Simulation summary

RhPtNiAl3 (P3m1), -1.5% biaxial strain in the (0001) plane / GGA-PBEsol / resistivity times mean free path, ρλ (along c): 8.387 10⁻¹⁶ Ω m² / energy relative to the unstrained cell: 7.079 meV/atom / mean in-plane stress, positive in tension: -5.825 GPa
GaAlPSb (R3m) / LAK / calculated band gap: 0.88 eV